[DFT (r2SCAN)] MnHg3Se4 in P-43m, Cu substituting for Mn, 1 in 4: electronic density of states near the Fermi level (within about 0.4 eV) = 0.209 states/eV per atom, spin polarization P close to the Fermi level = 54.23 %, cell spin magnetic moment = 14 Bohr magnetons, maximum site-projected spin moment = 4.321 Bohr magnetons
[DFT (r2SCAN)] CHf3N5Zr3 in Pmm2, neutral nitrogen vacancy (V(N)) (site 5 of 5), 24-atom cell: electronic density of states near the Fermi level (within about 0.4 eV) = 0.280 states/eV per atom
[WC] Ca2PdSi3Zn4 in P-4m2, cadmium replacing calcium (Cd(Ca)), 1 in 8: electronic density of states near the Fermi level (within about 0.4 eV) = 0.322 states/eV per atom
[WC] SrMg4Ge3 in P4/mmm: electronic density of states near the Fermi level (within about 0.4 eV) = 0.185 states/eV per atom
[DFT (r2SCAN)] Ag5IrSc6 in Immm, neutral iridium on the scandium site (Ir(Sc)) (next to 6 Ag, 2 Ir and 6 Sc), 24-atom cell: electronic density of states near the Fermi level (within about 0.4 eV) = 0.671 states/eV per atom
[DFT-LDA] AsHf4N2Sn in P-6m2, tungsten replacing hafnium (W(Hf)) (site 2 of 2), 1 in 16: electronic density of states near the Fermi level (within about 0.4 eV) = 0.379 states/eV per atom
[hybrid DFT (HSE06)] IrNbSr in P4/nmm, hafnium replacing niobium (Hf(Nb)), 1 in 8: electronic density of states near the Fermi level (within about 0.4 eV) = 0.623 states/eV per atom
[DFT (PBEsol)] Ti5V3Cr16 in P-43m: electronic density of states near the Fermi level (within about 0.4 eV) = 0.779 states/eV per atom, alloy formation enthalpy from the Fd-3m parent compounds TiCr2 and VCr2 = -12.03 meV/atom
[optB88-vdW] Al10Cu2MoW3 in P4/mmm, lead replacing aluminum (Pb(Al)) (next to 6 Al, 2 Cu, 1 Mo and 3 W), 1 in 20: electronic density of states near the Fermi level (within about 0.4 eV) = 0.241 states/eV per atom
[MS1] CaFe2SiP in I4mm, neutral Ca vacancy, 25-atom cell (remark: doubtful: the cells may be in different spin or electronic states, so their differences needn't come from the stated change): electronic density of states near the Fermi level (within about 0.4 eV) = 0.347 states/eV per atom, cell spin magnetic moment = 9.738 Bohr magnetons
[DFT-LDA] B20 NiSi in P213, Co substituting for Ni, 1 in 16 (remark: doubtful: the average over energy may be far from the value at the Fermi level itself, and can even change the other way): electronic density of states near the Fermi level (within about 0.4 eV) = 0.356 states/eV per atom
[hybrid DFT (HSE06)] AgHfZr in P4/nmm, neutral hafnium vacancy (V(Hf)), 24-atom cell: electronic density of states near the Fermi level (within about 0.4 eV) = 0.685 states/eV per atom
[hybrid DFT (HSE06)] Al7Ti3 in P-1, gallium replacing aluminum (Ga(Al)) (site 3 of 4), 1 in 21: electronic density of states near the Fermi level (within about 0.4 eV) = 0.344 states/eV per atom
[DFT (PBEsol)] In5La3Ni in P31m, tin replacing indium (Sn(In)) (9-fold site), 1 in 15: electronic density of states near the Fermi level (within about 0.4 eV) = 0.594 states/eV per atom
[DFT-LDA] Sn7Ge2Si5 in Imm2, Ga substituting for Sn (site 6 of 7), 1 in 14: electronic density of states near the Fermi level (within about 0.4 eV) = 0.143 states/eV per atom
[DFT (r2SCAN)] CuLa2Rh4Sn3 in P-4m2, neutral rhodium vacancy (V(Rh)) (site 1 of 3), 30-atom cell: electronic density of states near the Fermi level (within about 0.4 eV) = 0.589 states/eV per atom
[DFT (r2SCAN)] Ca3Y in P4/nmm: electronic density of states near the Fermi level (within about 0.4 eV) = 1.170 states/eV per atom
[hybrid DFT (HSE06)] Ta3W in R-3m: electronic density of states near the Fermi level (within about 0.4 eV) = 0.895 states/eV per atom
[mBEEF] L12 AuCu3 in Pm-3m, tungsten replacing gold (W(Au)), 1 in 8: electronic density of states near the Fermi level (within about 0.4 eV) = 0.367 states/eV per atom
[HSE12] Mn2SiTa in Fm-3m (remark: doubtful: the cells may be in different spin or electronic states, so their differences needn't come from the stated change): electronic density of states near the Fermi level (within about 0.4 eV) = 0.390 states/eV per atom, maximum site-projected spin moment = 0.818 Bohr magnetons
[DFT (r2SCAN)] Ca2PtRh3 in R-3m, cobalt replacing rhodium (Co(Rh)), 1 in 12: electronic density of states near the Fermi level (within about 0.4 eV) = 0.662 states/eV per atom, spin polarization P close to the Fermi level = -8.83 %, cell spin magnetic moment = 2.454 Bohr magnetons, maximum site-projected spin moment = 1.951 Bohr magnetons
[hybrid DFT (HSE06)] O6OsSr3 in P-1, neutral strontium vacancy (V(Sr)) (5-fold site), 30-atom cell (remark: doubtful: the cell, or its vacuum, may be too small for this result): electronic density of states near the Fermi level (within about 0.4 eV) = 0.120 states/eV per atom
[DFT (PBEsol)] NiZnGa in P42/mmc, neutral Ni vacancy, 24-atom cell: electronic density of states near the Fermi level (within about 0.4 eV) = 0.367 states/eV per atom
[hybrid DFT (HSE06)] Ge3Zr5 in Fmmm, neutral hydrogen interstitial (H(i)), 32-atom cell: electronic density of states near the Fermi level (within about 0.4 eV) = 0.659 states/eV per atom
[AM05] As2MnSc3Zr3 in P31m: electronic density of states near the Fermi level (within about 0.4 eV) = 1.147 states/eV per atom
[hybrid DFT (HSE06)] Hf3ZrC2N2 in R3m, B substituting for C (next to 3 Hf and 3 Zr), 1 in 8: electronic density of states near the Fermi level (within about 0.4 eV) = 0.185 states/eV per atom
[hybrid DFT (HSE06)] Ni3RuTi4 in P4/mmm, molybdenum replacing ruthenium (Mo(Ru)), 1 in 4: electronic density of states near the Fermi level (within about 0.4 eV) = 0.810 states/eV per atom
[DFT (PBEsol)] Ag3LaPt2 in P6/mmm, yttrium replacing lanthanum (Y(La)), 1 in 6: electronic density of states near the Fermi level (within about 0.4 eV) = 0.342 states/eV per atom
[hybrid DFT (HSE06)] Co7Ge2PdSi2 in Pm, neutral boron interstitial (B(i)), 24-atom cell: electronic density of states near the Fermi level (within about 0.4 eV) = 0.253 states/eV per atom, spin polarization P close to the Fermi level = -1.04 %, cell spin magnetic moment = 13.15 Bohr magnetons, maximum site-projected spin moment = 1.622 Bohr magnetons
[DFT-LDA] In2GeSTe2 in I4mm, Br substituting for S, 1 in 5: electronic density of states near the Fermi level (within about 0.4 eV) = 0.400 states/eV per atom
[DFT (r2SCAN)] Au3GeSc4 in R-3m, neutral gold vacancy (V(Au)) (next to 3 Au, 3 Ge and 8 Sc), 32-atom cell (remark: doubtful: the average over energy may be far from the value at the Fermi level itself, and can even change the other way): electronic density of states near the Fermi level (within about 0.4 eV) = 0.685 states/eV per atom
[DFT (r2SCAN)] L12 Ir3Ta, silver replacing iridium (Ag(Ir)), 1 in 24: electronic density of states near the Fermi level (within about 0.4 eV) = 0.362 states/eV per atom